bismuth orthoborate (space group P21/c) | HSE06 | net spin moment: 0.00 μB per atom
ScWC2 (space group I41/amd) | r²SCAN | net spin moment: 0.00 μB per atom
Fe6CoSi (space group R-3m) | r²SCAN | net spin moment: 2.15 μB per atom
double perovskite TaInSr2O6 | HSE06 | net spin moment: 0.00 μB per atom
Er2Te4O11 (space group C2/c) | HSE06 (remark: 4f moments left out) | net spin moment: 0.00 μB per atom
Be2BaP2 (space group I4/mmm) | r2SCAN+rVV10 | net spin moment: 0.00 μB per atom
Ni5ZrO10B2 (space group Pnma) | r2SCAN+U | net spin moment: 0.00 μB per atom
Mo2Er2C3 (space group C2/m) | r²SCAN (remark: 4f moments left out) | net spin moment: 0.00 μB per atom